Computed values

Within r2SCAN meta-GGA, zirconium at the hafnium position (ZrHf) (3-fold site) in rhombohedral Hf8C5 (space group R-3m) (12.5% Zr) (remark: doubtful) is found to have an avg. dopant–NN distance (3 neighbors) of 2.298 Å.